r²SCAN run on PbCoMnF6 (space group R3, No. 146), (01-15) face finished: surface energy = 0.47 J/m2
r²SCAN+U run on BaNiO2 (space group I-42d, No. 122) finished: net moment = 0.00 μB/atom
r²SCAN+rVV10 run on Li3Ag2Al3Se6Br2 (space group I-43m, No. 217) (remark: with most of the surface rearranged) finished: mean surface energy of the equilibrium shape = 0.54 J/m², flatness of the equilibrium shape = 1, elongation of the equilibrium shape = 1, sphericity of the equilibrium shape = 0.92, formation energy of a 5 nm particle = -0.964 eV per atom
r²SCAN+rVV10 run on NiTe3 (space group P-3m1, No. 164) finished: bulk modulus = 53 GPa
HSE06 run on CdI2-type SiS2 (space group P-3m1) finished: theoretical least direct gap = 2.82 eV
r²SCAN+rVV10 run on Y2Mn3Te3O18 (space group P321) finished: shear modulus = 61 GPa, Young's modulus = 156 GPa
r²SCAN+rVV10 run on MgSb2Te4 (space group Fd-3m, No. 227) finished: shear modulus = 11 GPa, Young's modulus = 31 GPa
r²SCAN run on SnF3 (space group Fm-3m, No. 225) finished: density = 3.54 g/cm³, cohesive energy = 4.04 eV/atom
r²SCAN run on LiY2CuSe4 (space group R3m, No. 160) finished: energy of formation = -1.69 eV/atom
r²SCAN run on RbAgZrSeS2 (space group P21/m, No. 11) finished: electronic permittivity by r2SCAN = 6.17
r²SCAN run on Li3AgAu2Ga6O12 (space group P-31m, No. 162) finished: bulk modulus = 151 GPa
r²SCAN+rVV10 run on Na3VSe4 (space group R3c, No. 161) finished: energy of formation = -1.08 eV/atom